MgNbRhZn (F-43m) by DFT-r2SCAN → mean atoms-in-molecules (AIM) basin volume for Mg 5.2 Å^3, mean atoms-in-molecules (AIM) basin volume for Nb 15.8 Å^3, mean atoms-in-molecules (AIM) basin volume for Rh 24.4 Å^3, mean atoms-in-molecules (AIM) basin volume for Zn 16.9 Å^3
Ti2MnNiIr2Ga2 (P-4m2) by DFT-r2SCAN → mean atoms-in-molecules (AIM) basin volume for Ti 9.2 Å^3, mean atoms-in-molecules (AIM) basin volume for Mn 12.0 Å^3, mean atoms-in-molecules (AIM) basin volume for Ni 12.6 Å^3, mean atoms-in-molecules (AIM) basin volume for Ir 21.4 Å^3, mean atoms-in-molecules (AIM) basin volume for Ga 12.7 Å^3
In2Mg6La (P4/mmm) by DFT-r2SCAN → mean atoms-in-molecules (AIM) basin volume for La 27.2 Å^3, mean atoms-in-molecules (AIM) basin volume for Mg 17.8 Å^3, mean atoms-in-molecules (AIM) basin volume for In 45.4 Å^3
Ag6CrF12 (R-3) by DFT-r2SCAN → mean atoms-in-molecules (AIM) basin volume for Ag 17.5 Å^3, mean atoms-in-molecules (AIM) basin volume for Cr 7.1 Å^3, mean atoms-in-molecules (AIM) basin volume for F 13.3 Å^3
IrYGe (Pnma) by DFT-r2SCAN → mean atoms-in-molecules (AIM) basin volume for Y 14.5 Å^3, mean atoms-in-molecules (AIM) basin volume for Ir 24.2 Å^3, mean atoms-in-molecules (AIM) basin volume for Ge 17.3 Å^3
NpSi (Cmcm) by DFT-r2SCAN → mean atoms-in-molecules (AIM) basin volume for Np 23.4 Å^3, mean atoms-in-molecules (AIM) basin volume for Si 21.5 Å^3
AgLa2Se (Cmcm) by r²SCAN+rVV10 → mean atoms-in-molecules (AIM) basin volume for La 25.3 Å^3, mean atoms-in-molecules (AIM) basin volume for Ag 31.6 Å^3, mean atoms-in-molecules (AIM) basin volume for Se 32.6 Å^3
Tl2HfSi2O7 (P21/m) by DFT-r2SCAN → mean atoms-in-molecules (AIM) basin volume for Tl 26.8 Å^3, mean atoms-in-molecules (AIM) basin volume for Hf 9.9 Å^3, mean atoms-in-molecules (AIM) basin volume for Si 2.7 Å^3, mean atoms-in-molecules (AIM) basin volume for O 15.1 Å^3
ZnRh5V4 (P4/mmm) by DFT-r2SCAN → mean atoms-in-molecules (AIM) basin volume for V 9.7 Å^3, mean atoms-in-molecules (AIM) basin volume for Rh 17.1 Å^3, mean atoms-in-molecules (AIM) basin volume for Zn 11.1 Å^3
GaZn3Cu4Sr2 (P-4m2) by DFT-r2SCAN → mean atoms-in-molecules (AIM) basin volume for Sr 18.6 Å^3, mean atoms-in-molecules (AIM) basin volume for Cu 18.7 Å^3, mean atoms-in-molecules (AIM) basin volume for Zn 18.3 Å^3, mean atoms-in-molecules (AIM) basin volume for Ga 19.9 Å^3
HoRu4B4 (I41/acd) by DFT-r2SCAN → mean atoms-in-molecules (AIM) basin volume for Ho 13.8 Å^3, mean atoms-in-molecules (AIM) basin volume for Ru 14.6 Å^3, mean atoms-in-molecules (AIM) basin volume for B 7.8 Å^3
PdRh4V3 (Pmma) by DFT-r2SCAN → mean atoms-in-molecules (AIM) basin volume for V 9.8 Å^3, mean atoms-in-molecules (AIM) basin volume for Rh 16.2 Å^3, mean atoms-in-molecules (AIM) basin volume for Pd 14.7 Å^3
Pd4YCa (F-43m) by DFT-r2SCAN → mean atoms-in-molecules (AIM) basin volume for Ca 13.2 Å^3, mean atoms-in-molecules (AIM) basin volume for Y 16.2 Å^3, mean atoms-in-molecules (AIM) basin volume for Pd 20.7 Å^3
PtRh6Cr2 (C2/m) by DFT-r2SCAN → mean atoms-in-molecules (AIM) basin volume for Cr 9.6 Å^3, mean atoms-in-molecules (AIM) basin volume for Rh 14.7 Å^3, mean atoms-in-molecules (AIM) basin volume for Pt 16.8 Å^3
Sc4Ni2Pd (R-3m) by DFT-r2SCAN → mean atoms-in-molecules (AIM) basin volume for Sc 12.4 Å^3, mean atoms-in-molecules (AIM) basin volume for Ni 26.5 Å^3, mean atoms-in-molecules (AIM) basin volume for Pd 23.9 Å^3
Na2MnN2 (Ibam) by DFT-r2SCAN → mean atoms-in-molecules (AIM) basin volume for Na 8.9 Å^3, mean atoms-in-molecules (AIM) basin volume for Mn 9.3 Å^3, mean atoms-in-molecules (AIM) basin volume for N 18.9 Å^3
ZrRb4S4 (P42/nmc) by r²SCAN+rVV10 → mean atoms-in-molecules (AIM) basin volume for Rb 30.3 Å^3, mean atoms-in-molecules (AIM) basin volume for Zr 14.5 Å^3, mean atoms-in-molecules (AIM) basin volume for S 42.2 Å^3
InAu2Mg (Pm) by DFT-r2SCAN → mean atoms-in-molecules (AIM) basin volume for Mg 6.4 Å^3, mean atoms-in-molecules (AIM) basin volume for Au 26.8 Å^3, mean atoms-in-molecules (AIM) basin volume for In 18.5 Å^3
SnCd2O4 (Pbam) by DFT-r2SCAN → mean atoms-in-molecules (AIM) basin volume for Cd 14.2 Å^3, mean atoms-in-molecules (AIM) basin volume for Sn 10.1 Å^3, mean atoms-in-molecules (AIM) basin volume for O 12.6 Å^3
Al4Pt13Y6 (Im-3m) by DFT-r2SCAN → mean atoms-in-molecules (AIM) basin volume for Y 14.4 Å^3, mean atoms-in-molecules (AIM) basin volume for Pt 24.1 Å^3, mean atoms-in-molecules (AIM) basin volume for Al 6.7 Å^3
PdYGe3 (Cmmm) by DFT-r2SCAN → mean atoms-in-molecules (AIM) basin volume for Y 16.3 Å^3, mean atoms-in-molecules (AIM) basin volume for Pd 20.3 Å^3, mean atoms-in-molecules (AIM) basin volume for Ge 20.4 Å^3
beta-Al2Te3 (P21/c) by r²SCAN+rVV10 → mean atoms-in-molecules (AIM) basin volume for Al 8.4 Å^3, mean atoms-in-molecules (AIM) basin volume for Te 49.8 Å^3
Ca2MgIr4P3 (P-4m2) by DFT-r2SCAN → mean atoms-in-molecules (AIM) basin volume for Ca 12.2 Å^3, mean atoms-in-molecules (AIM) basin volume for Mg 5.2 Å^3, mean atoms-in-molecules (AIM) basin volume for Ir 21.9 Å^3, mean atoms-in-molecules (AIM) basin volume for P 16.0 Å^3
RhNiSrP2 (I-4m2) by DFT-r2SCAN → mean atoms-in-molecules (AIM) basin volume for Sr 18.4 Å^3, mean atoms-in-molecules (AIM) basin volume for Ni 12.3 Å^3, mean atoms-in-molecules (AIM) basin volume for Rh 17.3 Å^3, mean atoms-in-molecules (AIM) basin volume for P 20.5 Å^3
Ni9CaSi2 (I41/amd) by DFT-r2SCAN → mean atoms-in-molecules (AIM) basin volume for Ca 12.1 Å^3, mean atoms-in-molecules (AIM) basin volume for Ni 12.2 Å^3, mean atoms-in-molecules (AIM) basin volume for Si 11.0 Å^3
GeNb3O6 (P63/mcm) by DFT-r2SCAN → mean atoms-in-molecules (AIM) basin volume for Ge 17.4 Å^3, mean atoms-in-molecules (AIM) basin volume for Nb 11.0 Å^3, mean atoms-in-molecules (AIM) basin volume for O 13.6 Å^3
AlPd6Sr2P (R-3m) by DFT-r2SCAN → mean atoms-in-molecules (AIM) basin volume for Sr 19.9 Å^3, mean atoms-in-molecules (AIM) basin volume for Pd 23.5 Å^3, mean atoms-in-molecules (AIM) basin volume for Al 7.6 Å^3, mean atoms-in-molecules (AIM) basin volume for P 15.2 Å^3
NbLiRb2S4 (Fddd) by r²SCAN+rVV10 → mean atoms-in-molecules (AIM) basin volume for Rb 29.9 Å^3, mean atoms-in-molecules (AIM) basin volume for Li 3.3 Å^3, mean atoms-in-molecules (AIM) basin volume for Nb 14.3 Å^3, mean atoms-in-molecules (AIM) basin volume for S 37.6 Å^3
GaCo2Mg (P4/mmm) by DFT-r2SCAN → mean atoms-in-molecules (AIM) basin volume for Mg 4.9 Å^3, mean atoms-in-molecules (AIM) basin volume for Co 15.9 Å^3, mean atoms-in-molecules (AIM) basin volume for Ga 14.7 Å^3
SnNaF5 (C2/c) by DFT-r2SCAN → mean atoms-in-molecules (AIM) basin volume for Na 8.6 Å^3, mean atoms-in-molecules (AIM) basin volume for Sn 9.4 Å^3, mean atoms-in-molecules (AIM) basin volume for F 17.6 Å^3
C3H5F5N2O2V2 (P21) by r²SCAN+rVV10 → mean atoms-in-molecules (AIM) basin volume for V 7.2 Å^3, mean atoms-in-molecules (AIM) basin volume for C 9.8 Å^3, mean atoms-in-molecules (AIM) basin volume for O 17.7 Å^3, mean atoms-in-molecules (AIM) basin volume for N 13.6 Å^3, mean atoms-in-molecules (AIM) basin volume for H 4.0 Å^3, mean atoms-in-molecules (AIM) basin volume for F 13.5 Å^3
Ag3KRb2P2 (R-3m) by r²SCAN+rVV10 → mean atoms-in-molecules (AIM) basin volume for Rb 27.0 Å^3, mean atoms-in-molecules (AIM) basin volume for K 24.6 Å^3, mean atoms-in-molecules (AIM) basin volume for Ag 24.9 Å^3, mean atoms-in-molecules (AIM) basin volume for P 33.3 Å^3